DFT results

crystal  symmetry  system  theory  result
tetragonal Cr2V3(105) surface  I4/mmm  slab: large  the study of adsorption in BEEF-vdW (on RPBE's structures)  BEEF-vdW error estimate for E_ads(H) 0.05 eV
hexagonal PdLi2(10-10) surface  P6/mmm  -  the study of adsorption in BEEF-vdW (on RPBE's structures)  BEEF-vdW error estimate for E_ads(H) 0.11 eV
cubic Zr3HfBN3(100) surface  Pm-3m  -  the study of adsorption in BEEF-vdW (on RPBE's structures)  BEEF-vdW error estimate for E_ads(H) 0.07 eV; BEEF-vdW uncertainty in the adsorption energy of OH 0.30 eV; BEEF-vdW ensemble uncertainty in the adsorption energy difference between H and OH 0.27 eV
HfTaB3  Cmcm  (131) surface  the study of adsorption in BEEF-vdW (on RPBE's structures)  BEEF-vdW error estimate for E_ads(H) 0.07 eV
orthorhombic Ga8Ni3Ca3(001) surface  Immm  slab: large  the study of adsorption in BEEF-vdW (on RPBE's structures)  BEEF-vdW error estimate for E_ads(H) 0.05 eV; BEEF-vdW uncertainty in the adsorption energy of CO 0.15 eV; BEEF-vdW ensemble uncertainty in the adsorption energy difference between H and CO 0.15 eV
orthorhombic ZnSc3O(130) surface  Cmcm  slab: large  the study of adsorption in BEEF-vdW (on RPBE's structures)  BEEF-vdW error estimate for E_ads(H) 0.12 eV
monoclinic Ni7Fe5(312) surface  C2/m  -  the study of adsorption in BEEF-vdW (on RPBE's structures)  BEEF-vdW error estimate for E_ads(H) 0.06 eV
rhombohedral Zr3ON(0001) surface  R-3  -  the study of adsorption in BEEF-vdW (on RPBE's structures)  BEEF-vdW error estimate for E_ads(H) 0.10 eV
NiAuIn2  P-3m1  (10-10) surface  the study of adsorption in BEEF-vdW (on RPBE's structures)  BEEF-vdW error estimate for E_ads(H) 0.10 eV; BEEF-vdW error estimate for E_ads(O) 0.31 eV; BEEF-vdW ensemble uncertainty in the adsorption energy difference between H and O 0.31 eV
hexagonal titanium diboride(10-11) surface  -  -  the study of adsorption in BEEF-vdW (on RPBE's structures)  BEEF-vdW error estimate for E_ads(H) 0.07 eV
TaB  Cmcm  (010) surface, slab: large  the study of adsorption in BEEF-vdW (on RPBE's structures)  BEEF-vdW error estimate for E_ads(H) 0.08 eV
tetragonal Al2ZnHf(111) surface  P4/mmm  slab: large  the study of adsorption in BEEF-vdW (on RPBE's structures)  BEEF-vdW error estimate for E_ads(H) 0.06 eV
Hf2N  P42/mnm  (111) surface  the study of adsorption in BEEF-vdW (on RPBE's structures)  BEEF-vdW error estimate for E_ads(H) 0.07 eV
orthorhombic SnMgSr(100) surface  Pnma  slab: large  the study of adsorption in BEEF-vdW (on RPBE's structures)  BEEF-vdW error estimate for E_ads(H) 0.19 eV
Ti2Be2Ga  P4/mbm  (001) surface, slab: large  the study of adsorption in BEEF-vdW (on RPBE's structures)  BEEF-vdW error estimate for E_ads(H) 0.08 eV; BEEF-vdW uncertainty in the adsorption energy of CO 0.30 eV; BEEF-vdW ensemble uncertainty in the adsorption energy difference between H and CO 0.27 eV
rhombohedral Pd2Te3(0001) surface  R-3m  -  the study of adsorption in BEEF-vdW (on RPBE's structures)  BEEF-vdW error estimate for E_ads(H) 0.24 eV; BEEF-vdW error estimate for E_ads(S) 0.15 eV; BEEF-vdW ensemble uncertainty in the adsorption energy difference between H and S 0.19 eV